First-principles data

ScSbSe3 (space group P21/m), under biaxial strain of +0.8% in the (001) plane / r2SCAN+D3(BJ) / hole eff. mass (directional harmonic avg.): 0.568 m_0 / E(ε) − E(0): 0.983 meV per atom / mean biaxial stress (tension positive): 0.745 GPa
AgAlSiTe2Se2 (space group P1) / r2SCAN meta-GGA / energy relative to the C2 ordering with 100% unlike pairs: 10.53 meV per atom
ZrTi2C3 (space group Immm), +1.2% [100]/[001] shear strain / MS2 / density of electronic states g(E) within roughly 0.2 eV on either side of the Fermi level: 0.138 states/eV per atom
Cs3AuGe4 (space group Pmmn), +2.4% biaxial strain in the (001) plane / r2SCAN meta-GGA / E(ε) − E(0): 3.486 meV per atom / mean biaxial stress (tension positive): 0.719 GPa
TaPd8 (space group I4/mmm) / vdW-DF-C09 / density of electronic states g(E) within roughly 0.2 eV on either side of the Fermi level: 0.753 states/eV per atom
La3Ag3Sb4 (space group I-43d), at the lattice parameters of La3Au3Sb4 / r2SCAN meta-GGA / average nearest-neighbour interatomic distance: 2.930 angstrom / mean bond length between the Ag site and its 8 nearest neighbours: 2.986 angstrom
Ag5Cu3 (space group I4mm), -1% uniaxial deformation along [100] / r2SCAN meta-GGA / density of electronic states g(E) within roughly 0.2 eV on either side of the Fermi level: 0.248 states/eV per atom / E(ε) − E(0): 0.286 meV per atom / uniaxial stress (tension positive): -0.700 GPa
C10O10Tc2 (space group C2/c) / HSE06 hybrid DFT / theoretical E_gap: 3.72 eV